{"formula": "Mg4PdBi", "sg": "C2/c", "xc": "DFT-r2SCAN", "shortest interatomic distance [Å]": 2.635}